formula & space group & system & functional & remark & result \\
\hline
PdInSb & P3m1 & - & r2SCAN meta-GGA & - & DOS near E_F (about ±0.2 eV) 0.417 states/eV per atom; ⟨v_F⟩ 9.535 10⁵ m/s; directionally averaged bare plasma frequency 7.369 eV; bare in-plane plasma frequency ω_p,ab 8.152 eV; Drude plasma frequency for light polarized along c 5.477 eV; orientationally averaged ρλ figure of merit 9.625 10⁻¹⁶ Ω m² \\
AsSbOS2 & P4/nmm & - & rMS-RPBEl & - & DOS near E_F (about ±0.2 eV) 0.041 states/eV per atom \\
dicalcium cuprate (Ca₂CuO₃) & #71 & - & LDA (VWN) & - & DOS near E_F (about ±0.2 eV) 0.119 states/eV per atom \\
Ti₃Ge₂Si₄ & #21 & - & OFR2 & - & DOS near E_F (about ±0.2 eV) 0.422 states/eV per atom \\
Ti-Ga compound Ti₅Ga & #65 & - & DFT-LDA & - & DOS near E_F (about ±0.2 eV) 1.312 states/eV per atom \\
Ta-W compound Ta₂W₇ & #164 & - & r2SCAN-L & - & DOS near E_F (about ±0.2 eV) 0.345 states/eV per atom \\
Hf-Rh-Zn-Al compound HfRh₄Zn₂Al & #123 & - & DFT-LDA & - & DOS near E_F (about ±0.2 eV) 0.211 states/eV per atom \\
calcium tantalum nitride CaTaN₂ & #166 & - & HSEsol+SOC & - & DOS near E_F (about ±0.2 eV) 0.258 states/eV per atom; ⟨v_F⟩ 7.092 10⁵ m/s \\
hafnium niobium nitride Hf₃NbN₃ & #160 & - & DFT (PBEsol) & - & DOS near E_F (about ±0.2 eV) 0.447 states/eV per atom \\
Ta₃VC₂Si₂ & #6 & - & SOGGA & doubtful: the average over energy may be far from the value at the Fermi level itself, and can even change the other way & DOS near E_F (about ±0.2 eV) 0.484 states/eV per atom \\
LaYOs₂Ge₂Si₄ & #38 & - & HSE06 hybrid DFT & - & DOS near E_F (about ±0.2 eV) 0.308 states/eV per atom \\
barium vanadium nitride BaVN₃ & #63 & - & N12 & - & DOS near E_F (about ±0.2 eV) 0.251 states/eV per atom \\
tantalum disulphide (TaS₂) & #166 & -0.8% uniaxial strain along [1-100] & r2SCAN+D3(BJ) & - & DOS near E_F (about ±0.2 eV) 0.494 states/eV per atom; ⟨v_F⟩ 5.378 10⁵ m/s; total energy per atom referenced to zero strain 0.607 meV atom⁻¹; uniaxial stress σ (positive in tension) -1.308 GPa \\
Nb-Ni-Co compound Nb₂Ni₃Co & #166 & at 5 GPa & HSE06 hybrid DFT & - & DOS near E_F (about ±0.2 eV) 1.014 states/eV per atom \\
Ti-Cu compound Ti₅Cu₃ & #229 & - & HSE12 & - & DOS near E_F (about ±0.2 eV) 1.106 states/eV per atom \\
Sr₂Fe₂OS₂Br₂ & #139 & - & TM & - & DOS near E_F (about ±0.2 eV) 0.242 states/eV per atom; spin polarization P close to the Fermi level -31.11 %; largest on-site spin moment 3.431 μ_B \\
A15 Nb3Si & Pm-3n & - & HSE06 hybrid DFT & - & DOS near E_F (about ±0.2 eV) 1.086 states/eV per atom \\
Ta-W-Mo compound TaW₂Mo & #216 & - & DFT (PBEsol) & - & DOS near E_F (about ±0.2 eV) 0.413 states/eV per atom; ⟨v_F⟩ 7.881 10⁵ m/s; Hill-averaged shear modulus G_H 128.0 GPa; E_VRH 334.2 GPa; C11 490.1 GPa; C12 184.8 GPa \\
silver zinc lead selenide Ag₂ZnPbSe₄ & #121 & at 3 GPa & optPBE-vdW & - & DOS near E_F (about ±0.2 eV) 0.355 states/eV per atom \\
tantalum hafnium vanadium nitride TaHfVN₃ & #174 & - & optB88-vdW & - & DOS near E_F (about ±0.2 eV) 0.355 states/eV per atom \\
Y-Pt-Ni compound Y₂PtNi & #123 & - & r2SCAN+rVV10 & - & DOS near E_F (about ±0.2 eV) 0.601 states/eV per atom; directionally averaged bare plasma frequency 6.351 eV; bare in-plane plasma frequency ω_p,ab 6.403 eV; Drude plasma frequency for light polarized along c 6.247 eV; orientationally averaged ρλ figure of merit 8.944 10⁻¹⁶ Ω m²; basal-plane ρλ 8.743 10⁻¹⁶ Ω m² \\
HfIr3 & Pm-3m & +0.75% shear strain between [001] and [110] & r2SCAN meta-GGA & - & DOS near E_F (about ±0.2 eV) 0.663 states/eV per atom; ⟨v_F⟩ 5.066 10⁵ m/s; total energy per atom referenced to zero strain 0.605 meV atom⁻¹; shear stress τ 1.676 GPa \\
FeSi-type rhenium monosilicide & - & - & HSE06 hybrid DFT & - & DOS near E_F (about ±0.2 eV) 0.455 states/eV per atom \\
Au-In compound Au₅In & #189 & - & DFT (PBEsol) & - & DOS near E_F (about ±0.2 eV) 0.302 states/eV per atom; directionally averaged bare plasma frequency 7.676 eV; bare in-plane plasma frequency ω_p,ab 7.177 eV; Drude plasma frequency for light polarized along c 8.587 eV; orientationally averaged ρλ figure of merit 10.05 10⁻¹⁶ Ω m²; basal-plane ρλ 11.12 10⁻¹⁶ Ω m² \\
GaAl₃N₃As & #8 & at 8 GPa & DFT-LDA & - & DOS near E_F (about ±0.2 eV) 0.084 states/eV per atom \\
Cd5SSe3Te & I4mm & - & rVV10 & - & DOS near E_F (about ±0.2 eV) 0.254 states/eV per atom \\
Mg-Ni-Pt-Zn compound MgNiPtZn & #216 & on the lattice of MgIrPtZn & PBEsol+SOC & - & DOS near E_F (about ±0.2 eV) 0.502 states/eV per atom; largest on-site spin moment 0.001 μ_B \\
fluorite-type PtSn₂ & - & +2% biaxial strain in the (111) plane, other dimensions held & OFR2 & - & DOS near E_F (about ±0.2 eV) 0.357 states/eV per atom; ⟨v_F⟩ 8.756 10⁵ m/s; total energy per atom referenced to zero strain 12.86 meV atom⁻¹; mean in-plane stress σ_∥ (positive = tensile) 4.453 GPa \\
La-Ag-Al compound LaAg₂Al & #225 & - & DFT (PBEsol) & - & DOS near E_F (about ±0.2 eV) 0.436 states/eV per atom; ⟨v_F⟩ 5.390 10⁵ m/s; directionally averaged bare plasma frequency 4.071 eV; orientationally averaged ρλ figure of merit 17.99 10⁻¹⁶ Ω m² \\
PbZn₄Te₃Se₂ & #12 & - & PBEsol+D3(BJ) & - & DOS near E_F (about ±0.2 eV) 0.176 states/eV per atom \\
YCuMg5 & P4/mmm & - & DFT-LDA & - & DOS near E_F (about ±0.2 eV) 0.655 states/eV per atom \\
Ti-Al compound TiAl₂ & #191 & - & DFT-LDA & - & DOS near E_F (about ±0.2 eV) 1.022 states/eV per atom; ⟨v_F⟩ 2.479 10⁵ m/s \\